1. second TS in the Ti-O bond-breaking reaction of the TiO2 model cluster Ti(OH)3-OTi(OH)3 with HF2⁻(aq), 3 further explicit waters, etchant at 1 mol/L, a path on which the metal first binds the new group; at this point: Ti-F forms: B3LYP-D4/C-PCM absolute value of the imaginary frequency 162 cm⁻¹, incipient Ti–F bond length 2.393 Å, entering group–reaction centre–leaving group angle 90 deg